Calculated properties

Task: estimate the r²SCAN+SOC result for K substituting for La (next to 12 Ge) in La2IrGe3 (P6/mmm) (1 in 8).
Answer: electronic density of states near the Fermi level (within about 0.4 eV) 0.428 states/eV per atom

Q: What does rVV10 give for Sc substituting for Mo (next to 5 Se and 1 Te) in NbMo3Se7Te (P1) (1 in 6)?
A: The electronic density of states near the Fermi level (within about 0.4 eV) is 0.642 states/eV per atom.

Task: estimate the DFT (PBEsol) result for CSi₃ (P-4m2).
Answer: electronic density of states near the Fermi level (within about 0.4 eV) 0.108 states/eV per atom

Q: What does HSE06 hybrid DFT give for V_Pd (q = 0) (site 1 of 4) in Pd₈Ca₃Ba (P3m1) (simulation box of 36 atoms)?
A: The electronic density of states near the Fermi level (within about 0.4 eV) is 0.243 states/eV per atom.

Q: What does HSE06 hybrid DFT give for Ti_W (q = 0) in MoTiW₂Te₈ (P-6m2) (simulation box of 36 atoms)?
A: The electronic density of states near the Fermi level (within about 0.4 eV) is 0.230 states/eV per atom.

Q: What does HSE06 hybrid DFT give for Ge₃C₂ (I-4m2)?
A: The electronic density of states near the Fermi level (within about 0.4 eV) is 0.045 states/eV per atom.

Task: estimate the HSEsol result for Cu₂Ni₃Y (P6/mmm).
Answer: electronic density of states near the Fermi level (within about 0.4 eV) 0.403 states/eV per atom

Q: What does r²SCAN+rVV10 give for Pb_Mg in AgAu₉Mg₂ (P4/mmm) (1 in every 4 substituted)?
A: The electronic density of states near the Fermi level (within about 0.4 eV) is 0.295 states/eV per atom.

Q: What does HSE12 give for K substituting for Ba (site 2 of 2) in Ba6NO3F2 (C2/m) (1 in 18)?
A: The electronic density of states near the Fermi level (within about 0.4 eV) is 0.145 states/eV per atom.

Task: estimate the HSE06 hybrid DFT result for Zn_Sn (site 1 of 2) in Sn₃FeMn₂ (Cmmm) (1 in every 18 substituted).
Answer: electronic density of states near the Fermi level (within about 0.4 eV) 0.332 states/eV per atom, spin polarisation near the Fermi level 0.67 %, M_tot per cell 61.32 μ_B and maximum atom-resolved spin moment 4.092 μ_B

Q: What does MS-PBEl give for Mg substituting for Hf in 1T-HfTe2 (P-3m1) (11.1% Mg)?
A: The electronic density of states near the Fermi level (within about 0.4 eV) is 0.290 states/eV per atom.

Q: What does HSE06 hybrid DFT give for Ti_Sn in SnPd₆Te₂ (Cm) (1 in every 4 substituted)?
A: The electronic density of states near the Fermi level (within about 0.4 eV) is 0.338 states/eV per atom.

Task: estimate the r2SCAN meta-GGA result for PdZrF6 (R-3) (remark: doubtful: it relaxed to a cell whose proportions differ from the given one's by over 8%).
Answer: electronic density of states near the Fermi level (within about 0.4 eV) 0.646 states/eV per atom

Task: estimate the HISS result for Mn_Mo (site 1 of 2) in Mo₃WNb₄ (P4/mmm) (1 in every 12 substituted).
Answer: electronic density of states near the Fermi level (within about 0.4 eV) 0.600 states/eV per atom

Q: What does DFT (PBEsol) give for Y_Sc in PdScSi (P31m) (1 in every 9 substituted)?
A: The electronic density of states near the Fermi level (within about 0.4 eV) is 0.533 states/eV per atom.

Task: estimate the r2SCAN meta-GGA result for Mg substituting for In (11-fold site) in CaPdIn5 (P4/mmm) (1 in 20) (remark: doubtful).
Answer: electronic density of states near the Fermi level (within about 0.4 eV) 0.309 states/eV per atom

Task: estimate the HSE06 hybrid DFT result for Ni₃Mg (P-4m2).
Answer: electronic density of states near the Fermi level (within about 0.4 eV) 0.606 states/eV per atom, polycrystalline shear modulus in the Voigt-Reuss-Hill approximation 66.24 GPa, E_Hill 172.3 GPa, elastic stiffness constant C11 240.1 GPa, elastic stiffness constant C12 87.55 GPa and elastic stiffness constant C13 107.0 GPa

Task: estimate the DFT (PBEsol) result for V_Ag (q = 0) (5-fold site) in AlGa₄Ag₃Ca₂ (P-4m2) (simulation box of 30 atoms).
Answer: electronic density of states near the Fermi level (within about 0.4 eV) 0.443 states/eV per atom

Q: What does BLYP give for Oᵢ (q = 0) in TlLi₃ (Fm-3m) (simulation box of 32 atoms)?
A: The electronic density of states near the Fermi level (within about 0.4 eV) is 0.368 states/eV per atom.

Task: estimate the BEEF-vdW result for Cd_Mg (next to 4 Au, 4 Ir and 6 Mg) in Au₂IrMg₃ (P4/mmm) (1 in every 12 substituted).
Answer: electronic density of states near the Fermi level (within about 0.4 eV) 0.312 states/eV per atom

Task: estimate the r2SCAN meta-GGA result for Pt₄Pd₄SiGe₃ (I4mm).
Answer: electronic density of states near the Fermi level (within about 0.4 eV) 0.190 states/eV per atom, ω_max(Γ) of the simulation cell 403.2 cm-1 and ΔE_mix vs. P4/nmm PdPtGe and P4/nmm PdPtSi 1.257 meV per atom

Q: What does optB86b-vdW give for Mo₂C (P-31m)?
A: The electronic density of states near the Fermi level (within about 0.4 eV) is 0.657 states/eV per atom.

Task: estimate the DFT (PBEsol) result for InZn₃Cu₄La₂ (P-4m2).
Answer: electronic density of states near the Fermi level (within about 0.4 eV) 0.669 states/eV per atom

Task: estimate the r²SCAN+rVV10 result for SnTe₂ (C2/m).
Answer: electronic density of states near the Fermi level (within about 0.4 eV) 0.502 states/eV per atom